First-principles data

GGA-PBEsol gives Hf2Ni2Au in P4/mbm (-2% biaxial strain in the (100) plane) a density of states N(E) averaged over approximately EF ± 0.2 eV of 0.509 states/eV per atom, an elastic strain energy of 11.42 meV/atom and an avg. in-plane stress (+ = tension) of -6.136 GPa.
AM05 gives MgIr2Sn2 in P4/nmm, no. 129 (remark: doubtful) a density of states N(E) averaged over approximately EF ± 0.2 eV of 0.300 states/eV per atom.
rev-vdW-DF2 predicts that Hf3SSe3Te2 in Cm, no. 8 has a density of states N(E) averaged over approximately EF ± 0.2 eV of 0.137 states/eV per atom.
HSE06 hybrid DFT gives ZrRhPdCo in Pmmm, no. 47 a density of states N(E) averaged over approximately EF ± 0.2 eV of 0.220 states/eV per atom, a spin polarisation in the vicinity of the Fermi level of -67.81 % and a largest atomic spin magnetic moment of 1.939 μ_B.